| crystal | space group | case | method | remark | result | expt. |
|---|---|---|---|---|---|---|
| AlCoF6 | R-3, rhombohedral | - | PBEsol | - | V/N 11.6 Å³ per atom | - |
| Cu3BiO6 | Cmmm | - | BEEF-vdW | - | electronic DOS in a window of about ±0.2 eV centered on the Fermi energy 1.007 states/eV per atom | - |
| Au3BiS4 | C2/m | - | HSE06 | doubtful: it includes the strain energy of another functional's geometry | E<sub>form</sub> 0.00 eV atom⁻¹ | - |
| HfO<sub>2</sub> | No. 60 | - | HSE06 | - | theoretical bandgap 6.40 eV | HfO2 (phase not stated): band gap = 5.6 eV (approximate, gate dielectric) |
| TaW<sub>7</sub> | No. 12 | uniaxial strain ε = +1.6% along [100] | TM | - | electronic DOS in a window of about ±0.2 eV centered on the Fermi energy 0.368 states/eV per atom | - |
| Cr<sub>2</sub>Ir | No. 63 | - | MACE-MPA-0 (machine-learned potential) | - | isotropic shear modulus μ (Hill approximation) 85.64 GPa; Hill Young's modulus E<sub>H</sub> 217.1 GPa; ν<sub>VRH</sub> 0.268; longitudinal acoustic velocity (polycrystalline average) 4.610 km/s; transverse sound velocity v<sub>t</sub> of the polycrystalline aggregate 2.597 km/s; elastic Debye temperature θ<sub>D</sub> 366.6 K | - |
| C<sub>2</sub>H<sub>6</sub>Hg<sub>2</sub>O<sub>6</sub>S<sub>2</sub> | No. 15 | at 1.5 GPa | rVV10 | - | electron band mass 0.62 m_0 | - |
| InAl<sub>3</sub>As<sub>3</sub>P | No. 38 | strained +1.5% in shear between [100] and [001] | GFN1-xTB (tight binding) | doubtful: the cells may differ in a second way, such as a distortion that only some of them made, so their differences needn't come from the stated change | strain energy per atom -5.223 meV per atom; shearing stress (τ) -0.283 GPa | - |
| GdY<sub>3</sub>Cu<sub>2</sub>O<sub>8</sub> | No. 38 | uniaxial strain ε = -2% along [010] | r2SCAN | - | maximum spin magnetic moment on a single atom 6.905 μB; strain energy per atom 5.778 meV per atom; uniaxial stress σ (positive in tension) -7.478 GPa | - |
| MnPdPtNi | No. 47 | - | PET-OMat-S (machine-learned potential) | - | bulk elastic modulus 155 GPa | - |
| Tl<sub>2</sub>NbO<sub>3</sub>F | No. 107 | uniaxial strain ε = -1% along [100] | SCAN+rVV10 | - | harmonic average of the effective mass of holes over crystal directions 1.673 m_0 | - |
| TaNbS<sub>4</sub> | No. 164 | under biaxial strain of +1% in the (0001) plane | HSE12s | - | electronic DOS in a window of about ±0.4 eV centered on the Fermi energy 0.602 states/eV per atom | - |
| Cd<sub>2</sub>Sn<sub>3</sub>ZnO<sub>6</sub> | No. 99 | - | rVV10 | - | electron band mass 0.45 m_0 | - |
| LuPd<sub>3</sub>B | No. 221 | - | r2SCAN | - | electronic DOS in a window of about ±0.2 eV centered on the Fermi energy 0.513 states/eV per atom | - |
| Cd<sub>2</sub>BiSbO<sub>6</sub> | No. 148 | - | r2SCAN | - | V/N 13.8 Å³ per atom | - |
| Ba<sub>2</sub>Bi<sub>2</sub>Se<sub>7</sub> | No. 74 | - | MACE-MPA-0 (machine-learned potential) | - | isotropic shear modulus μ (Hill approximation) 9.69 GPa; Hill Young's modulus E<sub>H</sub> 26.91 GPa; ν<sub>VRH</sub> 0.388; longitudinal acoustic velocity (polycrystalline average) 3.063 km/s; transverse sound velocity v<sub>t</sub> of the polycrystalline aggregate 1.309 km/s; elastic Debye temperature θ<sub>D</sub> 137.0 K | - |